amorphous Al2O3 with 7.2×10¹⁴ OH/cm², reaction C4H11O3Si* + H* → Si(nBu)(OH)3 at a full inhibitor layer of butyltrihydroxysilane (bound by Si(nBu)(OH)3 + OH* → SiC4H11O3* + H2O; 3.6 per nm²), 1.11 nm² periodic slab model by r²SCAN+rVV10 (remark: one patch of a glass that a learned potential made; the slab has a lower form) -> net Bader charge of the reacting Al atom at the TS 2.59 e, net Bader charge of the reacting H atom at the TS 0.62 e